First-principles data

RPBE predicts that migration of the complex of substitutional Mn and a vacancy on Rh sites along the Σ3 (111) symmetric tilt grain boundary about [1-10] in CsCl-structured RhAl (remark: not checked against measurements) has a segregation energy from the same defect in bulk RhAl (negative if bound) of -0.26 eV.